Simulation summary

r²SCAN+rVV10 with HSE06 band edges run on BaCu4S3 (010) deposited on rhombohedral InSe (0001) finished: valence band discontinuity ΔEv (positive if higher in BaCu4S3) = 1.05 eV, conduction band discontinuity ΔEc (positive if higher in BaCu4S3) = 0.793 eV